Computed values

With r2SCAN+rVV10 with HSE06 band edges, we obtain for a substitutional oxygen impurity at the iodine site (O_I) in Na2PbI4 (Cmmm) (Wyckoff site 4g, x = 0.24, y = 0, z = 0, growth conditions minimizing the defect's E_form) (remark: further charges may be stable) a formation energy at the VBM for charge state 0 of 2.19 eV and a formation energy at the VBM for charge state -1 of 3.00 eV.
Calculations on the (10-11) surface of YMo6Se8 (R-3) (ending in half a plane of Y over Se) with DFT-r2SCAN yield a Δz of surface Y (positive away from the slab center) of -1.80 Å.
With r2SCAN with HSE06 band edges, we obtain for a substitutional fluorine impurity at the oxygen site (F_O) in pseudobrookite magnesium dititanate (4c position, (x, y, z) = (0, 0.78, 0.25), growth chemical potentials minimizing the defect's E_form) (remark: further charges may be stable) a formation energy at the VBM for charge state +1 of -3.36 eV and a formation energy at the VBM for charge state 0 of 0.69 eV.
Calculations on a substitutional strontium impurity at the silver site (Sr_Ag) in Ag2VO2(AsO4) (P-1) (most favourable growth environment for this defect, position 2i, (x, y, z) = (0.31, 0.6, 0.65)) with r2SCAN with HSE06 band edges (remark: further charges may be stable) yield a defect formation enthalpy with the Fermi energy at midgap of 0.90 eV.
With r2SCAN with HSE06 band edges, we obtain for Pr on Y's site in orthorhombic Y2W3O12 (Pbcn) (in the growth that favours it most) a defect formation enthalpy with the Fermi energy at midgap of 0.56 eV.
With DFT-HSE06, we obtain for iron at an interstitial site (Fe_i) in rhombohedral yttrium oxide fluoride (R-3m) (remark: further charges may be stable) a charge-state transition level (+4/+3) referenced to the VBM of 0.92 eV, a charge-state transition level (+4/+3) under the CBM of 5.72 eV, a charge-state transition level (+3/+2) referenced to the VBM of 0.97 eV, a charge-state transition level (+3/+2) under the CBM of 5.68 eV, a charge-state transition level (+2/+1) referenced to the VBM of 2.93 eV and a charge-state transition level (+2/+1) under the CBM of 3.71 eV.
Calculations on KHfS2F (P21/m) with DFT-r2SCAN yield a hull distance of 0.0 meV per atom, a cohesion energy of 5.20 eV atom⁻¹, a density of 4.35 g/cm^3 and a formation energy with SOC of -2.400 eV atom⁻¹.
With r2SCAN+rVV10 with HSE06 band edges, we obtain for As on Se's site in As2Se3 (P-1) (site 2i at 0.23 0.38 0.24, in the growth that favours it most) a defect formation enthalpy with the Fermi energy at midgap of 0.98 eV.
With DFT-r2SCAN, we obtain for a randomly substituted solid solution of MgMo0.75W0.25O4 (P2/c) a volume of 10.9 Å³ per atom.
With r2SCAN+rVV10, we obtain for ordered Ba0.8Ca0.2S (R-3m) a dNN(Ca–S) of 2.96 Å and a dNN(Ba–S) of 3.17 Å.
Calculations on the aluminum-carbon pair (Al_In–C_O) in cubic diindium trioxide with DFT-HSE06 (remark: Al_In–C_O(+6) may not be converged) yield a charge-state transition level (+6/+4) referenced to the VBM of 1.53 eV and a charge-state transition level (+6/+4) under the CBM of 1.08 eV.
With DFT-r2SCAN, we obtain for the (0001) surface of hexagonal ZrP (P63/mmc) (ending in half a plane of P over Zr) a direction-averaged surface stress (tensile positive) of 0.7 N/m.
With r2SCAN+rVV10, we obtain for a random alloy of HgTe0.114S0.886 (F-43m) a formation enthalpy of -0.19 eV atom⁻¹.
Calculations on the (01-12) surface of LaSc(PO4)2 (P-3m1) (ending in 2 O over O, from the bulk band edges) with DFT-HSE06 yield a CBM depth below vacuum of 3.02 eV.
Calculations on Ca2AuSi2(010) (C2/m) (terminated by Ca2AuSi2 over Ca2AuSi2) with DFT-r2SCAN yield a surface energy per unit area of 1.13 J m⁻².
Calculations on a vacant cesium site (Va_Cs) in CsPrS2 (R-3m) with r2SCAN+rVV10 with HSE06 band edges (remark: further charges may be stable) yield a zero-phonon line energy E_ZPL for capture of an electron by the defect with charge 0 of 2.60 eV, a Franck-Condon shift dFC for capture of an electron by a center of charge 0 of 0.45 eV, an average phonon energy for electron capture in charge state 0 of 23 meV, a lower-bound estimate of the Huang–Rhys parameter S for electron trapping in charge state 0 of 19.2, a classical nonradiative multiphonon (NMP) barrier for electron capture in charge state 0 of 2.61 eV and an emission peak energy for radiative electron capture in charge state 0 of 2.16 eV.
Calculations on a neutral vacant vanadium site (Va_V) in Mn2VGa (Fm-3m) (μ_V at the V-rich limit) with DFT-r2SCAN yield an unrelaxed defect formation energy of 1.71 eV and a change in total magnetization of 4.5 μ_B.
Calculations on the (110) surface of half-Heusler LiCdAs (F-43m) (ending in LiCdAs over LiCdAs, from the bulk band edges) with DFT-HSE06 yield a CBM depth below vacuum of 3.77 eV.
With DFT-r2SCAN, we obtain for CrB-type manganese monoboride(010) (terminated by Mn over B) a local magnetic moment of the topmost Mn atoms of 3.24 μ_B.
With r2SCAN+U+rVV10, we obtain for β-K2SO4-type dirubidium tetrachlorocobaltate(001) (terminated by Rb over 2 Cl, pattern: 2 of 2 that end so) a direction-averaged surface stress (tensile positive) of 0.0 N/m.
With DFT-HSE06, we obtain for La vacancy in La2O2Se (P-3m1) (remark: further charges may be stable) a charge-state transition level (+1/−3) referenced to the VBM of 1.02 eV and a charge-state transition level (+1/−3) under the CBM of 2.36 eV.
With DFT-HSE06, we obtain for AsS2(11-1) (P2_1) (terminated by S over AsS and 2 S, from the bulk band edges) an IP of 6.06 eV.
Calculations on the (100) surface of BaSr3Ir (P21) (ending in 2 Sr over Ir) with r2SCAN+rVV10 yield a surface energy per unit area of 0.63 J m⁻².
Calculations on a neutral vacant yttrium site (Va_Y) in Sm2ErYP4 (P2/m) (μ_Y at the Y-rich limit) with DFT-r2SCAN yield a defect formation enthalpy ΔHf of 7.69 eV.